{"compound": "Y4PoTe3", "space_group": "Pm-3m, no. 221", "method": "r2SCAN+SOC", "E_f [eV atom⁻¹]": -1.39}
{"compound": "Sr2VN3(001) surface", "space_group": "C2/c, no. 15", "system": "film thickness 18.3 Å", "method": "r2SCAN+rVV10", "surface energy per unit area [J m-2]": 1.20}